Calculated properties

crystal	symmetry	system	functional	result
Ba12Ir2Au5	Pm, #6	gap: HSE06, wavelength: 365, period: 100, width: 30, height: 150	Meep, on r²SCAN	wire-grid extinction ratio at 365 nm 12.6 dB; wire-grid transmittance at 365 nm 58 %
SrBiO2Cl	Cmcm, #63	-	strained cells' stresses (r²SCAN+rVV10)	longitudinal modulus, as AMSET was given it 81 GPa